Computed values

CoTi (space group Pm-3m) by GGA-PBEsol => mass per unit volume 6.975 g/cm3, mean nearest-neighbor separation 2.547 Å, unit-cell parameter a 2.941 Å, ⟨d⟩ from the Ti site to its 8 NNs 2.547 Å; vs expt.: a = 2.995 Å (CsCl type)
Hf3NbO8 (space group Pmm2) by DFT-LDA (remark: doubtful) => mean density of states in a window of roughly ±0.4 eV centred on EF 0.303 states/eV per atom
CuBr, two-dimensional (2D) nanosheet by CHGNet 0.3.0 (machine-learned potential) => average two-dimensional elastic modulus E2D 24.62 N/m
In6TeSe2S3 (space group Cm), -2.4% uniaxial strain along [100] by PBE+D3(BJ) => unit-cell parameter a 6.778 Å, lattice constant b 12.12 Å, lattice parameter c 8.653 Å, mass per unit volume 5.196 g/cm3, mean nearest-neighbor separation 2.605 Å, minimum distance from S to its nearest neighbors 2.550 Å
GeInGa3Te7 (space group P3m1) by rVV10 => atomic volume 29.2 Å³ per atom
ZnHgSeTe (space group R3m) by GGA-PBE (remark: doubtful) => GH 14.58 GPa, modulus of elasticity (Hill average) 39.09 GPa, elastic stiffness c11 58.96 GPa, elastic stiffness c12 31.07 GPa, elastic stiffness c13 27.84 GPa, elastic stiffness c33 78.36 GPa
ordered Ge0.5Si0.5O2 (space group I-4), +2.4% biaxial strain in the (110) plane by PBE0@PBE => computed Eg 7.45 eV
Li4Mn4PAs3 (space group P4mm) by PET-OMat-S (machine-learned potential) => lowest zone-centre optic mode frequency (negative when imaginary) 44.67 cm-1
Pb2TlTaO6 (space group Fm-3m) by GGA-PBE => unit-cell parameter a 8.410 Å, mass per unit volume 10.00 g/cm3, mean nearest-neighbor separation 2.209 Å
W3NbS8 (space group P-6m2) by GFN1-xTB (tight binding) (remark: without LO-TO splitting) => highest Γ-point phonon frequency 446 cm-1
ScAg2 (space group I4/mmm), +1.5% uniaxial strain along [110] by GGA-PBE => unit-cell parameter a 3.594 Å, lattice parameter c 8.925 Å, mass per unit volume 7.513 g/cm3, mean nearest-neighbor separation 2.926 Å, minimum distance from Ag to its nearest neighbors 2.926 Å, distance from Ag to its farthest first-shell neighbor 2.980 Å; vs expt.: unstrained ScAg2 (MoSi2 type, I4/mmm): a = 3.519, c = 8.992 Å
LaAl2P (space group P6222) by GGA-PBE => atomic volume 22.1 Å³ per atom